hexagonal CsPbCO$_3$F (P$\bar{6}$m2, hexagonal) by vdW-DF-cx (remark: doubtful: it includes the strain energy of another functional's geometry) => energy of formation -1.94 eV/atom
orthorhombic BaAl$_2$Se$_4$ (Ama2, orthorhombic) by DFT-PBEsol (remark: without LO-TO splitting) => top optical phonon 388 cm-1
Ca2Zn4B4ON (Cmmm) by PET-OMat-S (machine-learned potential) (remark: without LO-TO splitting) => top optical phonon 1382 cm-1
TaSe2 (P-6m2) by r2SCAN+D3(BJ) => lowest optical phonon at the zone centre (negative if imaginary) 14.58 cm⁻¹
trigonal Zn$_8$Se$_5$Te$_3$ (P3m1, trigonal) by PET-OMAD-S (machine-learned potential) => energy of formation -0.54 eV/atom
trigonal TiMo$_3$Si$_2$C$_6$ (P3m1, trigonal), -0.75% uniaxial strain along [0001] by DFT-PBEsol => volume 11.8 Å³/atom
K3BiSe4 (Cmmm) by DFT-r2SCAN => bulk modulus 24 GPa
Sr2Ni2Si5Ge (Amm2), at 4 GPa by DFT-PBEsol (remark: without LO-TO splitting) => top optical phonon 382 cm-1